crystal & space group & system & method & remark & result \\
\hline
trigonal Al3AsIn3P3Sb2 & P31m & - & DFT-LDA & - & mixing energy relative to InAlPAs and InAlPSb in the P3m1 structure 1.230 meV atom⁻¹ \\
(100) orthorhombic Al2InP3 surface & Imm2 & 8.0 Å thick film & PET-OMAD-S (machine-learned potential) & - & surface energy 0.89 J m⁻² \\
tetragonal Ni2Se2Tl & I4/mmm & Br(Se), 1 out of 10 & GGA-PBEsol & - & mean dopant-site bond length (CN = 4) 3.238 Å; per-atom volume change ΔV/V0 3.538 % \\
platinum ditelluride (PtTe2) & - & slab model of the (10-10) surface, roughly 14 angstroms thick & optB88-vdW & doubtful & density of states N(E) averaged over approximately EF ± 0.2 eV 0.356 states/eV per atom \\
(100) monoclinic CuF4In surface & C2/m & 10.3 Å thick film & GGA-PBEsol & - & surface energy 0.70 J m⁻² \\
(010) B27 titanium monosilicide surface & - & 5.5 Å thick film & GGA-PBE & - & average nearest-neighbor distance 2.450 Å; film thickness t from the outermost nuclear positions 3.895 Å; shortest interatomic distance 2.375 Å \\
hexagonal LiO & P63/mmc & (11-20) surface, 4.7 Å film & PW91 & - & E_vac − E_CBM 2.60 eV \\
LuRuB4 & Pbam & (010) surface, 11.4 Å film & MACE-MPA-0 (machine-learned potential) & - & surface energy 2.65 J m⁻² \\